formula; symmetry; system; theory; result; experimental value
Ba3Mn2FeO9; P3m1; -; PBEsol; "mass density 6.679 g/cm^3; mean nearest-neighbour distance 2.057 Å; cell parameter a 5.527 Å; unit-cell parameter c 6.781 Å; mean distance between the barium site and the 12 closest atoms 2.766 Å"; -
HfSi; Cmmm; -; r2SCAN; "mass density 9.817 g/cm^3; mean nearest-neighbour distance 2.702 Å; cell parameter a 3.868 Å; unit cell dimension b 4.788 Å; unit-cell parameter c 3.774 Å; mean distance between the hafnium site and the 12 closest atoms 2.943 Å"; HfSi (FeB type, Pnma): density = 10.27 g/cm³
monoclinic Y2Co2CPb2; C2/m; -; PBEsol; "mass density 9.110 g/cm^3; mean nearest-neighbour distance 2.229 Å; cell parameter a 11.30 Å; unit cell dimension b 3.822 Å; unit-cell parameter c 7.350 Å; β angle of the conventional unit cell 124.0 °"; -
monoclinic Ni2CoWMoSi4; C2; C2 site ordering, fraction of unlike pairs = 0%; r2SCAN; "mass density 7.551 g/cm^3; mean nearest-neighbour distance 2.326 Å; cell parameter a 6.686 Å; unit cell dimension b 12.16 Å; unit-cell parameter c 6.689 Å; β angle of the conventional unit cell 113.2 °"; -
TaSn3Se8; P-3m1; -; rev-vdW-DF2; "mass density 6.413 g/cm^3; mean nearest-neighbour distance 2.705 Å; cell parameter a 3.766 Å; unit-cell parameter c 24.64 Å; mean distance between the tantalum site and the 6 closest atoms 2.662 Å"; -
K3SiBr7; P4/mbm; -; r2SCAN; "mass density 3.245 g/cm^3; mean nearest-neighbour distance 2.804 Å; cell parameter a 10.10 Å; unit-cell parameter c 7.075 Å; mean first-shell distance at the Br site 3.040 Å"; -
Sc8Ru2LiZn; I4/mmm; -; PBEsol; "mass density 4.449 g/cm^3; mean nearest-neighbour distance 2.791 Å; cell parameter a 4.563 Å; unit-cell parameter c 22.74 Å; mean distance between the lithium site and the 8 closest atoms 2.851 Å"; -
Ag5Pd3; P2/m; -; r2SCAN; "mass density 10.95 g/cm^3; mean nearest-neighbour distance 2.806 Å; cell parameter a 6.966 Å; unit cell dimension b 2.855 Å; unit-cell parameter c 6.969 Å; β angle of the conventional unit cell 110.0 °"; -